LiBa2NS (P4/mmm) by WC → reflectivity R(λ = 589 nm) 21.46 %, optical constant n at 589 nm 2.658, absorption index k at 589 nm 0.394, optical constant n at 193 nm 1.875, absorption index k at 193 nm 1.861